DFT results

- half-Heusler IrHfSb, (331) slab, top layer Sb, then Ir, from the bulk band edges: HSE06 IP 4.6 eV
- β-Ga2O3 (space group C2/m), Cl on O's site next to Fe on Ga's site: HSE06 (remark: shallow levels aren't counted) q$_{max}$ (most positive stable charge) 1 e, lowest stable charge state 0 e
- Sr$_2$CaB$_2$O$_6$ (space group R$\bar{3}$m), N-for-O substitution (N$_{O}$): HSE06 (remark: The perfect crystal gains by a distortion that a defect or a carrier set off in another calculation, so it is probably unstable at 0 K, and these numbers are for the undistorted form) donor level (1+/0) above E$_v$ 0.48 eV, donor ionization energy (1+/0) 4.74 eV, acceptor ionization energy (0/1-) 2.42 eV, acceptor level (0/1-) below E$_c$ 2.80 eV
- monoclinic HfO2 (space group P21/c), Sn on Hf's site next to Ti on Hf's site: r²SCAN acceptor ionization energy (0/1-) 3.31 eV, transition level (1-/3-) above E$_v$ 3.92 eV
- ordered Hf$_{0.5}$Zr$_{0.5}$O$_2$ (space group Pc), Ga-F pair (Ga$_{Hf}$–F$_{O}$), ordered alloy: HSE06 (remark: the host may rearrange around F_O–Ga_Hf(-2)) metastable double acceptor level (1-/2-) above E$_v$ 4.78 eV, metastable double acceptor level (1-/2-) below E$_c$ 0.80 eV
- BiAuCl4 (space group C2/c): r²SCAN+rVV10 energy of exfoliation 15.8 meV/Å², E$_{exfoliation}$ 58 meV atom⁻¹, depth of the monolayer valence band maximum below the vacuum level 7.21 eV
- Cd$_4$CsAs$_3$ (space group P4/mmm), (101) slab, top layer half a plane of Cs, then Cd: r²SCAN+rVV10 surface relaxation Δz of the outer Cs atoms (relative to the slab center, outward positive) -0.21 angstrom
- Ag$_x$Cu$_{1-x}$InSe$_2$ (x = 0.125) (space group I$\bar{4}$2d), random substitutional alloy: r²SCAN+rVV10 V/N 25 Å³/atom